{"compound": "WMoCSi", "space_group": "Pmm2", "method": "LDA", "electronic DOS in a window of about ±0.2 eV centered on the Fermi energy [states/eV per atom]": 0.457, "mean Fermi speed [10⁵ m/s]": 4.062}
{"compound": "HfNb2N3", "space_group": "I4/mmm", "system": "+1% biaxial strain in the (110) plane", "method": "PBEsol", "electronic DOS in a window of about ±0.2 eV centered on the Fermi energy [states/eV per atom]": 0.416, "strain energy [meV atom⁻¹]": 4.194, "average in-plane normal stress (+ tensile, − compressive) [GPa]": 6.350}
{"compound": "Sr2TiRuO6", "space_group": "I4/m", "system": "(001) in-plane biaxial strain of -0.8%", "method": "PBEsol", "remark": "doubtful: the run may have ended in a false, metastable or unconverged electronic or spin state", "electronic DOS in a window of about ±0.2 eV centered on the Fermi energy [states/eV per atom]": 0.552, "maximum atom-resolved spin moment [Bohr magnetons]": 0.002}
{"compound": "AgPd2Sb", "space_group": "R-3m", "system": "under 4.5 GPa pressure", "method": "r2SCAN", "electronic DOS in a window of about ±0.2 eV centered on the Fermi energy [states/eV per atom]": 0.381}
{"compound": "CoRuAl2", "space_group": "Fm-3m", "method": "PBE", "remark": "doubtful", "electronic DOS in a window of about ±0.2 eV centered on the Fermi energy [states/eV per atom]": 0.504}
{"compound": "Zr2TiPdSi4", "space_group": "Pm", "system": "(010) in-plane biaxial strain of +1.2%", "method": "SCAN", "electronic DOS in a window of about ±0.2 eV centered on the Fermi energy [states/eV per atom]": 0.507}
{"compound": "CaTaPd4P4", "space_group": "C2/m", "method": "PW91+SOC", "electronic DOS in a window of about ±0.2 eV centered on the Fermi energy [states/eV per atom]": 0.257}
{"compound": "TiC", "space_group": "P63/mmc", "method": "PBEsol", "electronic DOS in a window of about ±0.2 eV centered on the Fermi energy [states/eV per atom]": 0.121}
{"compound": "TaNbN", "space_group": "Cm", "method": "LAK", "electronic DOS in a window of about ±0.2 eV centered on the Fermi energy [states/eV per atom]": 0.330}
{"compound": "MnFeCoNi", "space_group": "Amm2", "system": "fixed MnFeCoPd cell", "method": "PBE", "electronic DOS in a window of about ±0.2 eV centered on the Fermi energy [states/eV per atom]": 0.983, "spin polarisation in the vicinity of the Fermi level [%]": -63.48, "maximum atom-resolved spin moment [Bohr magnetons]": 3.421}
{"compound": "Pb2TiTaO6", "space_group": "P4/mmm", "system": "[100] axis strained uniaxially by +1%", "method": "LDA", "electronic DOS in a window of about ±0.2 eV centered on the Fermi energy [states/eV per atom]": 0.295}
{"compound": "La2CoNiSe6", "space_group": "R-3", "method": "PBE", "electronic DOS in a window of about ±0.2 eV centered on the Fermi energy [states/eV per atom]": 0.581, "spin polarisation in the vicinity of the Fermi level [%]": -14.27, "maximum atom-resolved spin moment [Bohr magnetons]": 0.414}